Computed values

With PBEsol, we obtain for Ti8Ge7C (F-43m, cubic) a calculated density of 4.386 g/cm³, an average nearest-neighbor distance of 2.336 angstrom, a lattice parameter a of 11.10 angstrom and a mean radius of the first coordination shell around the titanium site of 2.414 angstrom.
With PBE, we obtain for Ta3Hf4VSi8 (tantalum hafnium vanadium silicide) (Pmm2, orthorhombic) a calculated density of 9.539 g/cm³, an average nearest-neighbor distance of 2.623 angstrom, a lattice parameter a of 3.604 angstrom, a b-axis length of 7.608 angstrom, a c lattice constant of 9.730 angstrom and a ⟨d⟩ from the V site to its 10 NNs of 2.733 angstrom.
In the lab, SiO2 (P41212) shows a density of 2.26 g/cm³ (cristobalite, X-ray density, phase in fly ash sintered at 1200 C, X-ray diffraction) and a = 4.97, c = 6.93 Å (α-cristobalite, 298 K). With PBEsol, we obtain for low cristobalite (silicon dioxide) a calculated density of 2.256 g/cm³, an average nearest-neighbor distance of 1.620 angstrom, a lattice parameter a of 5.026 angstrom, a c lattice constant of 7.003 angstrom and a shortest Si nearest-neighbor distance of 1.620 angstrom.
Calculations on BaPbTi2O6 (barium lead titanium oxide) (Amm2, orthorhombic) with PBEsol yield a calculated density of 7.009 g/cm³, an average nearest-neighbor distance of 2.037 angstrom, a lattice parameter a of 3.922 angstrom, a b-axis length of 7.863 angstrom, a c lattice constant of 8.239 angstrom and a ⟨d⟩ from the Pb site to its 12 NNs of 2.844 angstrom.